1. ScNb2Si in No. 123, lattice fixed to that of ScNb2Al: DFT-r2SCAN average nearest-neighbour interatomic distance 2.836 Å, avg. NN distance at the Si site (12 neighbors) 2.974 Å
2. LuY4 in No. 87, lattice fixed to that of LaY4: DFT-r2SCAN average nearest-neighbour interatomic distance 3.620 Å, avg. NN distance at the Lu site (12 neighbors) 3.636 Å
3. ZnTl2Cl2 in No. 139, lattice fixed to that of HgTl2Cl2: DFT-r2SCAN average nearest-neighbour interatomic distance 3.226 Å, avg. NN distance at the Zn site (16 neighbors) 4.179 Å
4. ZnMn4S2Te3 in R3m, on the lattice of ZnCd4S2Te3: DFT-r2SCAN average nearest-neighbour interatomic distance 2.596 Å, avg. NN distance at the Mn site (4 neighbors) 2.706 Å
5. AgCuSn in P-6m2, on the lattice of AgCuGa: DFT-r2SCAN average nearest-neighbour interatomic distance 2.582 Å, avg. NN distance at the Sn site (3 neighbors) 2.469 Å
6. Cu3Au-type ZnPt3, lattice fixed to that of MnPt3: DFT-r2SCAN average nearest-neighbour interatomic distance 2.764 Å, avg. NN distance at the Zn site (12 neighbors) 2.764 Å
7. OsGa3 in No. 136, (001)-plane biaxial strain: +2.4%, cell clamped out of plane: DFT-r2SCAN average nearest-neighbour interatomic distance 2.499 Å, shortest Os nearest-neighbour distance 2.489 Å, longest center-to-vertex distance in the Os coordination polyhedron 3.037 Å
8. TiRuNiZn in No. 47, lattice fixed to that of ScRuNiZn: DFT-r2SCAN average nearest-neighbour interatomic distance 2.633 Å, avg. NN distance at the Ti site (14 neighbors) 2.811 Å